First-principles data

Task: estimate the transition-state theory on r2SCAN+rVV10 (no better than guessing on published processes) result for the initial uptake of bis(acetylacetonato)dicarbonylruthenium with no inhibitor on TiN(111) bearing a full monolayer of O on the next N sites, one third of them capped with H, vs. amorphous SiO2 at 4.1 OH/nm² (precursor pressure of 10 Pa) (remark: this method missed its lab check on sticking probabilities; first steps on ideal surfaces, not a film's selectivity; one patch of a glass that a learned potential made; the slab has a lower form; this approach missed its lab check on selectivity; uptake on SiO2 is rough; uptake on oxidised TiN is rough).
Answer: log₁₀ of the uptake-rate ratio of oxidized TiN to SiO2 at 250 °C 3.7 and log₁₀ of the uptake-rate ratio of oxidized TiN to SiO2 at 350 °C 1.8